DFT results

compound & symmetry & system & method & result \\
\hline
Ga₂AlSb₃ & C2/m, no. 12 & ε_biax = +1% in the (001) plane & r2SCAN & lattice parameter along the a axis 6.045 Å; cell parameter along the b axis 5.756 Å; unit cell dimension c 8.138 Å; theoretical density 6.274 g/cm^3; mean nearest-neighbour distance 2.878 Å; d_min(Sb–first shell) 2.878 Å \\
HfNb₃O₈ & Immm, no. 71 & ε_biax = -0.8% in the (001) plane & r2SCAN & lattice parameter along the a axis 6.007 Å; cell parameter along the b axis 6.760 Å; unit cell dimension c 6.989 Å; theoretical density 6.847 g/cm^3; mean nearest-neighbour distance 2.011 Å; d_min(Nb–first shell) 1.958 Å \\
EuNiAl4 & P21/m & - & PBE+U & lattice parameter along the a axis 4.169 Å; cell parameter along the b axis 6.575 Å; unit cell dimension c 8.223 Å; angle β between the conventional lattice vectors a and c 104.4 ° \\
LaAgV₂O₆ & P4/mmm, no. 123 & - & PBE & lattice parameter along the a axis 3.845 Å; unit cell dimension c 7.714 Å; theoretical density 6.474 g/cm^3; mean nearest-neighbour distance 2.063 Å; d_min(V–first shell) 1.840 Å; distance from V to its farthest first-shell neighbor 2.017 Å \\